DFT results

Q: What does PBEsol give for Na2TeO3 (Pma2) (-0.75% uniaxial strain along [100])?
A: The mean electron effective mass is 0.95 electron masses.

Task: estimate the LDA result for InGaAl₂O₆ (R3).
Answer: mean electron effective mass 0.30 electron masses

Task: estimate the r2SCAN result for Pb₂OF₂ (Cmmm).
Answer: mean electron effective mass 0.24 electron masses

Q: What does GFN1-xTB (tight binding) give for ordered WS₁.₅Se₀.₅ (P3m1) (uniaxial strain ε = +1% along [112̄0])?
A: The mean electron effective mass is 0.59 electron masses.

Task: estimate the AM05 result for BeCd₃Se₂Te₂ (P3m1).
Answer: mean electron effective mass 0.09 electron masses

Task: estimate the rVV10 result for GeSn3O4 (P4mm).
Answer: mean electron effective mass 0.29 electron masses

Q: What does PBE give for SrFe₂HfO₆ (R3) (biaxial ε_∥ = +2%, (0001) plane) (remark: doubtful)?
A: The mean electron effective mass is 4.39 electron masses.

Q: What does PBEsol give for KLiNb₂O₆ (R3)?
A: The mean electron effective mass is 0.97 electron masses.

Q: What does PBEsol give for NaLiMn₃O₆ (C2) (remark: doubtful: the gap is so narrow that the bands may be inverted)?
A: The mean electron effective mass is 2.32 electron masses.

Task: estimate the PBE result for Mg₂HgTe₃ (Imm2).
Answer: mean electron effective mass 0.12 electron masses

Q: What does r2SCAN give for CaMgNF (I-4m2)?
A: The mean electron effective mass is 0.29 electron masses.

Q: What does WC give for BaAlBO₃F₂ (P6̄2c) (uniaxially strained by +1.5% along [0001], zero transverse strain)?
A: The mean electron effective mass is 0.45 electron masses.